Simulation summary

[r²SCAN] manganese impurity at the asymmetric Σ9 CSL boundary on (111)/(-1-15), tilted about [1-10], in fcc Cu, solute swapped for a Cu atom 1.0 Å from the plane of the boundary, one per 1.00 nm² of boundary area (remark: this method missed its lab check): segregation energy from a substitutional site in bulk Cu (negative if bound) = -0.19 eV